ωB97M-V//ωB97X-D3(BJ) gives the gas-phase protolysis SiHClF2 + HF → SiHF3 + HCl an Eckart κ(T) for the highest transition state at T = 100 °C of 1.1, an Eckart κ(T) for the highest transition state at T = 200 °C of 1, an Eckart κ(T) for the highest transition state at T = 300 °C of 1 and an Eckart κ(T) for the highest transition state at T = 400 °C of 1.
ωB97M-V//ωB97X-D3(BJ) predicts that the gas-phase ligand exchange MoO2(CH3)Cl + Al(CH3)3 → MoO2(CH3)2 + Al(CH3)2Cl has an Eckart κ(T) for the highest transition state at T = 100 °C of 1, an Eckart κ(T) for the highest transition state at T = 200 °C of 1, an Eckart κ(T) for the highest transition state at T = 300 °C of 1 and an Eckart κ(T) for the highest transition state at T = 400 °C of 1.